Simulation summary

formula	symmetry	system	method	remark	result
Nb5Te	Cmmm	-	DFT-PBEsol	-	D(E) averaged from about 0.4 eV below to about 0.4 eV above E_F 0.800 states/eV per atom
monoclinic CuNi2Ru3	C2, No. 5	-	HSEsol	-	calculated band gap 0.00 eV
monoclinic Y3LaSi4	Cm, No. 8	-	DFT-r2SCAN	-	Debye temperature (elastic) 408.3 K
orthorhombic Al5Ga2P7	Imm2, No. 44	-	DFT-HSE06	-	calculated largest eigenvalue gap in the neighborhood of the Fermi level 2.192 eV; calculated occupied-unoccupied gap 2.192 eV
tetragonal PdRh4La6	I-42m, No. 121	Ni_Pd center, 1 in 4	DFT-r2SCAN	-	ΔE_sub 1.00 eV
monoclinic ordered Si0.5Sn0.5	P2/m, No. 10	neutral Sn_i center, 24-atom cell	DFT-PBEsol	-	greatest distance moved by any host atom 1.981 Å
Ba4P2O	Cmce	(110) surface, 6.5 Å film	vdW-DF-C09	doubtful: it includes the strain energy of another functional's geometry	surface energy σ 0.76 J/m2
cubic NiPdSb	F-43m, No. 216	(110) slab, 10.4 Å film	DFT (LDA)	-	D(E) averaged from about 0.2 eV below to about 0.2 eV above E_F 0.757 states/eV per atom
trigonal MoP	P3m1, No. 156	K_Mo center, 1 in 18	SCAN+rVV10	doubtful: it includes the strain energy of another functional's geometry	ΔE_sub 5.36 eV
Sc2Sb2Se3Te3	Cm	sheet, 2 layers	HSEsol+SOC	doubtful	E_vac − E_VBM 4.23 eV
cubic Ag7Rh	Fm-3m, No. 225	-	DFT-r2SCAN	-	D(E) averaged from about 0.4 eV below to about 0.4 eV above E_F 0.400 states/eV per atom
Ba2MoWO6	Fm-3m	-	PET-OMat-S (machine-learned potential)	-	polycrystalline transverse sound velocity 2.422 km s⁻¹; Debye temperature (elastic) 332.6 K